Computed values

LAK on r²SCAN geometries predicts that an O atom (bonded to 2 In and 2 Zn; 3.61 Å from the defect) at an O vacancy holding one H (charge +1; as H on metal; the missing O was bonded to 1 In and 2 Zn; nearest metals Zn at 1.8 Å, In at 2.2 Å, Zn at 2.3 Å, In at 2.8 Å and Ga at 3.1 Å) in a-InGaZnO<sub>4</sub> model prepared by cooling at 270 K/ps (remark: such values missed their lab check; a learned potential made the glass; includes a lasting rearrangement of the glass; the sign means little, as η is near 1) has a ¹⁷O C_Q of 4.00 MHz.